## Si(111) terminated with 2/3 H and 1/3 Br under +0.7% strain
VASP (HSE06) results
surface ionization potential: 5.48 eV
E_vac − E_CBM: 4.36 eV

## (111) face of diamond strained by −1% with two-thirds of its sites occupied by fluorine and one-third by hydrogen
HSE06 results
surface ionization potential: 7.24 eV
E_vac − E_CBM: 1.91 eV